[PET-OMat-S (machine-learned potential)] In3S2 [R-3m], same cell size and shape as Sc3S2 (remark: without LO-TO splitting): highest-frequency Γ mode without LO–TO splitting = 241 cm-1
[SevenNet-0 (machine-learned potential)] ordered Cd0.2Zn0.8S0.8Se0.2 [I-4m2]: bulk modulus B = 65 GPa
[AFQMC] CaC2-III [C2/m]: energy of cohesion = 5.782 eV atom⁻¹
[r2SCAN50] cadmium diphosphide [Pna21]: calculated band gap = 4.27 eV [measured: CdP2 (phase not stated): band gap = 2.02 eV]
[PBEsol] GaSeS [Pmna] (remark: doubtful: it relaxed to a cell whose proportions differ from the given one's by over 8%): speed of sound (shear waves, polycrystal) = 1.941 km/s, Debye temperature Θ_D from the average sound velocity = 226.2 K
[PET-OMAD-S+D3(BJ) (machine-learned potential)] MgCd4SeTe4 [R3m]: bulk modulus B = 45 GPa
[HSE06] barium hexafluorogermanate [Fm-3m], same cell size and shape as BaSnF6: calculated direct gap E_g,dir = 8.162 eV
[r2SCAN-L] Co2Al2Si [P-3m1]: volume = 12.7 Å^3/atom
[PBEsol] hcp indium (remark: without LO-TO splitting): highest-frequency Γ mode without LO–TO splitting = 110 cm-1
[PET-MAD-S 1.6 (machine-learned potential)] KIF2 [P63/mmc], -3% biaxial strain parallel to (10-10): volume = 25.2 Å^3/atom
[PBEsol] SrBi2Sc2O7 [R32]: volume = 18.5 Å^3/atom
[r2SCAN+SOC] MgCu4Al [F-43m]: formation enthalpy = -0.13 eV atom⁻¹
[r²SCAN] Ge3Pb6C [R3m]: formation enthalpy = 0.54 eV atom⁻¹
[revM06] ordered Ga0.75Al0.25P0.25As0.75 [Pmm2], +0.5% biaxial strain parallel to (001): calculated band gap = 3.18 eV
[HSE06] Fr2MnI2Cl4 [I4/mmm], -0.5% biaxial strain parallel to (001): magnetic moment per atom = 0.33 Bohr magnetons per atom
[PBEsol] CaInBr3 [Cmcm] (remark: without LO-TO splitting): highest-frequency Γ mode without LO–TO splitting = 210 cm-1
[PBEsol] Ta3Si [I4/mmm]: ρλ along the c-axis = 12.44 10⁻¹⁶ Ω m²
[PBEsol] Cs4Ca2MgZnAs4 [I-42m] (remark: doubtful): hole effective mass (harmonic mean over directions) = 1.001 m₀
[PBEsol] Li3Ti3Ir3SnSi2 [Imm2], +1.5% biaxial strain parallel to (100): frequency of the lowest Γ-point optical mode (negative values denote imaginary frequencies) = 97.38 cm-1
[MACE-MPA-0 (machine-learned potential)] TaRuCo [P63/mmc], -3% uniaxial strain along [0001]: strain energy E_s = 15.44 meV atom⁻¹, stress along the uniaxial loading direction (positive for tension) = -11.90 GPa
[r²SCAN] ordered Al0.2Ga0.8N [I4/m]: formation enthalpy = -0.42 eV atom⁻¹
[MGGAC] ordered SrRu2GeAs0.5P0.5 [Amm2], -1% biaxial strain parallel to (100): density of states within about 0.2 eV of the Fermi energy = 0.431 states/eV per atom
[PBEsol] In4NPSb2 [I-4]: formation enthalpy = 0.01 eV atom⁻¹
[WC] CsCl-type CaPd (remark: doubtful): Fermi-surface average of v_F = 4.523 10⁵ m/s